SiH(CH3)2 adsorbate on Ru(0001) by rev-vdW-DF2 -> net QTAIM charge on the adsorbate 0.21 e, ΔWF on adsorption, 1.02 nm² per adsorbate -0.67 eV, top harmonic vibrational frequency of the adsorbed species 3020 cm^-1
diamond cubic silicon in Fd-3m, Ca in an interstitial position, minimum-energy configuration at every charge state by HSE06 -> one third of the trace of the isotropic elastic dipole tensor, Tr(P)/3, in the +2 charge state with the Fermi energy at the valence-band edge (positive if the defect expands the lattice) 14.7 eV